Computed values

formula	symmetry	theory	remark	result
Ga4La2Y	Immm, No. 71	r²SCAN	metallic, and in good metals electrons carry most of the heat	Pugh's ductility index (B/G) 1.58; longitudinal wave speed c_L 4.14 km s⁻¹; shear wave velocity 2.42 km s⁻¹; average speed of sound 2.69 km s⁻¹; Debye temp. 273 K; κ_L,min 0.58 W/(m K)
Ba2InZrTe5	Cmc21	HSE	-	highest Zr on-site moment magnitude within atom-centered spheres 0.55 Bohr magnetons
AsLaNiRhSn	P4/nmm, No. 129	r²SCAN	-	reflectivity for light of wavelength 450 nm 41 %; reflectivity for light of wavelength 550 nm 43 %; reflectivity for light of wavelength 633 nm 45 %; reflectivity for light of wavelength 650 nm 46 %
Cl6In2LaTl	R3, No. 146	r2SCAN+rVV10	-	conduction-band effective mass parallel to the ab plane 2.1 m0; electron effective mass along c 1.7 m0
CuO6Ra2W	I4/mmm, No. 139	HSE	-	highest Cu on-site moment magnitude within atom-centered spheres 0.77 Bohr magnetons
V7O13	P1	r2SCAN+U	-	stiffness coefficient c45 2.5 GPa; stiffness coefficient c46 -9.4 GPa; stiffness coefficient c56 16.1 GPa
MgMnV5O12	P1	r2SCAN+U	-	opposite-spin valence band edge below the VBM 2.59 eV; width of the fully spin-polarized energy window above the CBM 0.48 eV
CaPdAs2	Cmcm	r²SCAN	metallic, and in good metals electrons carry most of the heat	Pugh's ductility index (B/G) 3.64; longitudinal wave speed c_L 3.82 km s⁻¹; shear wave velocity 1.72 km s⁻¹; average speed of sound 1.93 km s⁻¹; Debye temp. 208 K; κ_L,min 0.53 W/(m K)
stannous sulfate (SnSO4)	Pnma, No. 62	r²SCAN	-	bandgap (r2SCAN, SOC not included) 4.51 eV
BiGa6In12	P-1, No. 2	r²SCAN	-	electric field gradient V_zz at Bi 33.7 ×10²¹ V/m²; EFG asymmetry parameter η at the Bi site 0.40; unsigned quadrupole coupling constant (QCC) of Bi 344 MHz; frequency of the uppermost Bi NQR line 56.5 MHz
AuC2GeZr4	P-6m2, No. 187	r²SCAN	-	DOS(E_F) (with SOC) 0.49 per eV per atom
O9Rb6Te2	C2/c, No. 15	r²SCAN	-	m_e* (DOS) 0.79 m0; conduction-band effective DOS at 300 K 1.8e+19 per cm³; energy separation to the next conduction band 0.48 eV; effective mass of holes 26 m0; density of states effective mass of holes 12 m0; N_v at 300 K 1e+21 per cm³
O9Se2V2	P21/c, No. 14	HSE	-	calculated E_g 3.21 eV
Mg3O4V	P2/c, No. 13	HSE	-	calculated direct gap E_g^dir 3.38 eV
GeI6ScTl	P312, No. 149	r2SCAN+rVV10	-	shortest Sc–I bond length 2.89 Å; shortest Ge–I bond length 2.97 Å; shortest Tl–I bond length 3.41 Å
B6Ba3Ge2O16	P-1, No. 2	r²SCAN	-	formation enthalpy -2.69 eV atom⁻¹
Ag2Ba2CuF14Zn	C2/c, No. 15	r²SCAN	-	G-modulus 22.4 GPa; modulus of elasticity 60.2 GPa; Poisson's ratio (μ) 0.34; density 5.41 g/cm³; bulk modulus 61.6 GPa; universal elastic anisotropy index 0.22
Ba2BiEu2OSb	I4mm, No. 107	r2SCAN+rVV10	-	mean Ba Bader volume 30.7 Å^3; mean Eu Bader volume 20.8 Å^3; mean Bi Bader volume 53.6 Å^3; mean Sb Bader volume 52.0 Å^3; mean O Bader volume 15.7 Å^3
AuNi2Pt9	P4/mmm, No. 123	r²SCAN	-	shortest Ni–Pt bond length 2.70 Å; nearest-neighbour spacing d(Pt–Pt) 2.71 Å; shortest Pt–Au bond length 2.75 Å
CeO2SeY	Cm, No. 8	r²SCAN	-	shortest Y–O bond length 2.22 Å; shortest Ce–O bond length 2.34 Å; shortest Y–Se bond length 2.99 Å
Al2AuMg8	Immm, No. 71	r²SCAN	-	imaginary part of the dielectric constant due to interband transitions at 0.5 eV 80; imaginary part of the dielectric constant due to interband transitions at 0.75 eV 40; imaginary part of the dielectric constant due to interband transitions at 1 eV 33; imaginary part of the dielectric constant due to interband transitions at 1.25 eV 52; imaginary part of the dielectric constant due to interband transitions at 1.5 eV 55; imaginary part of the dielectric constant due to interband transitions at 2 eV 30
Br2Cl4Rb2Rh	I4/mmm, No. 139	r2SCAN+rVV10	-	unscreened free-carrier plasma energy ħω_p 1.33 eV; minimum Drude plasma frequency over polarization directions 1.22 eV; lowest-energy plasmon 14.72 eV; solar absorptivity of the opaque material 86 %; visible transmittance T_vis at a film thickness of 10 nm 90 %; width of the photon-energy range with hyperbolic dispersion 0.00 eV
Li2Mg3O6Pb	C2/m, No. 12	HSE	-	calculated direct gap E_g^dir 3.76 eV; bandgap calculated with spin–orbit coupling (SOC) 3.56 eV; calculated minimum direct band gap with spin-orbit coupling 3.76 eV
CaMg4O12V3	Cc, No. 9	r2SCAN+U	-	bulk modulus K 122 GPa